| compound | functional | remark | harmonic lattice specific heat CV at 500 K [kJ/(kg K)] | harmonic lattice specific heat CV at 600 K [kJ/(kg K)] |
|---|---|---|---|---|
| a-Co-B-Al-Sc (22 at.% B, 18 at.% Al and 5 at.% Sc, balance Co) | r2SCAN | a learned potential made the glass | 0.555 | 0.566 |